α-alumina, Nb_Al by HSE06 hybrid DFT → distance from the Nb atom to its nearest neighbour, O (charge -1) 2.10 Å, displacement of the Nb atom from the lattice site (charge -1) 0.02 Å
ZrSiO4 (I41/amd), Nb on Si's site by r2SCAN meta-GGA → distance from the Nb atom to its nearest neighbour, O (charge +1) 1.82 Å, displacement of the Nb atom from the lattice site (charge +1) 0.00 Å, distance from the Nb atom to its nearest neighbour, O (charge 0) 1.87 Å, displacement of the Nb atom from the lattice site (charge 0) 0.00 Å, distance from the Nb atom to its nearest neighbour, O (charge -1) 1.91 Å, displacement of the Nb atom from the lattice site (charge -1) 0.00 Å
monoclinic hafnium oxide, Nb_Hf by r2SCAN meta-GGA → distance from the Nb atom to its nearest neighbour, O (charge -1) 2.11 Å, displacement of the Nb atom from the lattice site (charge -1) 0.05 Å, distance from the Nb atom to its nearest neighbour, O (charge -2) 2.11 Å, displacement of the Nb atom from the lattice site (charge -2) 0.15 Å
alpha-tin monoxide, Nb_Sn by DD-RSH-CAM → distance from the Nb atom to its nearest neighbour, O (charge +2) 1.94 Å, displacement of the Nb atom from the lattice site (charge +2) 0.33 Å, distance from the Nb atom to its nearest neighbour, O (charge +1) 1.95 Å, displacement of the Nb atom from the lattice site (charge +1) 0.43 Å
quartz (silica) (P3₂21, #154), Nb_Si by r2SCAN meta-GGA → distance from the Nb atom to its nearest neighbour, O (charge -2) 1.83 Å, displacement of the Nb atom from the lattice site (charge -2) 0.67 Å
tetragonal perovskite barium titanate, Nb_Ti by DD-RSH-CAM (remark: the perfect host is probably unstable at 0 K) → distance from the Nb atom to its nearest neighbour, O (charge +1) 1.86 Å, displacement of the Nb atom from the lattice site (charge +1) 0.07 Å, distance from the Nb atom to its nearest neighbour, O (charge 0) 1.87 Å, displacement of the Nb atom from the lattice site (charge 0) 0.06 Å
indium gallium zinc oxide (ZnInGaO₄) (R3m, #160), Nb_Zn by DD-RSH-CAM (remark: this charge state isn't settled) → distance from the Nb atom to its nearest neighbour, O (charge +3) 1.85 Å, displacement of the Nb atom from the lattice site (charge +3) 0.02 Å, distance from the Nb atom to its nearest neighbour, O (charge +2) 1.88 Å, displacement of the Nb atom from the lattice site (charge +2) 0.13 Å
PZT 50/50 (Pb₂ZrTiO₆) (R3m, #160), Nb_Zr by DD-RSH-CAM → distance from the Nb atom to its nearest neighbour, O (charge +1) 1.85 Å, displacement of the Nb atom from the lattice site (charge +1) 0.02 Å, distance from the Nb atom to its nearest neighbour, O (charge 0) 1.84 Å, displacement of the Nb atom from the lattice site (charge 0) 0.04 Å, distance from the Nb atom to its nearest neighbour, O (charge -1) 1.87 Å, displacement of the Nb atom from the lattice site (charge -1) 0.05 Å